DFT results

zinc-blende SiC (3C, F-43m) containing 7.6×10²⁰ Mg atoms/cm³ in place of 1.56% of the Si atoms, periodic array of neutral dopants, at the undoped r2SCAN lattice, no spin-orbit coupling | LAK on r²SCAN geometries (remark: not checked against measurements; the valence band edge is ill-defined) | calculated second-lowest minority-spin in-gap impurity band, mean energy above the VBM: 0.57 eV | calculated band bottom of the second-lowest minority spin impurity band in the band gap above the valence band maximum: 0.50 eV | calculated top of the second-lowest minority-spin impurity band in the gap above the valence band edge: 0.62 eV | filling of the second-lowest spin-minority impurity band within the gap: 3 % | Mg-projected weight of the second-lowest minority-spin IB in the gap: 5 % | fraction of the second-lowest minority-spin in-gap impurity band localized on the neighbors of Mg: 44 %
β-Ga2O3 (C2/m) with Se on 4.17% of the Ga sites (1.6×10²¹ cm⁻³), periodic array of neutral dopants, site beside 4 O, at the undoped r2SCAN lattice, site symmetry m, no spin-orbit coupling | TASK on r²SCAN geometries (remark: not checked against measurements; another form is close in energy, and other methods may prefer it) | calculated second-lowest minority-spin in-gap impurity band, mean energy above the VBM: 3.34 eV | calculated band bottom of the second-lowest minority spin impurity band in the band gap above the valence band maximum: 3.31 eV | calculated top of the second-lowest minority-spin impurity band in the gap above the valence band edge: 3.37 eV | filling of the second-lowest spin-minority impurity band within the gap: 0.0 % | Se-projected weight of the second-lowest minority-spin IB in the gap: 54 % | fraction of the second-lowest minority-spin in-gap impurity band localized on the neighbors of Se: 34 %
4H-SiC (P63mc) with Cd on 1.56% of the C sites (7.6×10²⁰ cm⁻³), periodic array of neutral dopants, site beside 4 Si (hexagonal), at the undoped r2SCAN lattice, site symmetry 3m, no spin-orbit coupling | LAK on r²SCAN geometries (remark: not checked against measurements) | calculated second-lowest minority-spin in-gap impurity band, mean energy above the VBM: 2.74 eV | calculated band bottom of the second-lowest minority spin impurity band in the band gap above the valence band maximum: 2.48 eV | calculated top of the second-lowest minority-spin impurity band in the gap above the valence band edge: 2.96 eV | filling of the second-lowest spin-minority impurity band within the gap: 0.0 % | Cd-projected weight of the second-lowest minority-spin IB in the gap: 29 % | fraction of the second-lowest minority-spin in-gap impurity band localized on the neighbors of Cd: 30 %
4H polytype of SiC (P6₃mc) in which thallium occupies 1.56% of the carbon sites (7.6×10²⁰ dopants per cm³), periodic array of neutral dopants, site beside 4 Si (hexagonal), at the undoped r2SCAN lattice, site symmetry 3m, no spin-orbit coupling | TASK on r²SCAN geometries (remark: not checked against measurements; another form is close in energy, and other methods may prefer it) | calculated second-lowest minority-spin in-gap impurity band, mean energy above the VBM: 1.94 eV | calculated band bottom of the second-lowest minority spin impurity band in the band gap above the valence band maximum: 1.66 eV | calculated top of the second-lowest minority-spin impurity band in the gap above the valence band edge: 2.18 eV | filling of the second-lowest spin-minority impurity band within the gap: 50 % | Tl-projected weight of the second-lowest minority-spin IB in the gap: 33 % | fraction of the second-lowest minority-spin in-gap impurity band localized on the neighbors of Tl: 25 %